{"compound": "tetragonal Y2Mg", "space_group": "P4/mmm, no. 123", "method": "DFT-r2SCAN", "average interband contribution to Im(ε) in the 800–2500 nm range": 27}
{"compound": "trigonal PdCu4Ga", "space_group": "P-3m1, no. 164", "method": "DFT-r2SCAN", "average interband contribution to Im(ε) in the 800–2500 nm range": 24}
{"compound": "tetragonal Ti2Ni2Sn", "space_group": "P4/mbm, no. 127", "method": "DFT-r2SCAN", "average interband contribution to Im(ε) in the 800–2500 nm range": 37}
{"compound": "orthorhombic ScRhPtCu", "space_group": "Pmmm, no. 47", "method": "DFT-r2SCAN", "average interband contribution to Im(ε) in the 800–2500 nm range": 24}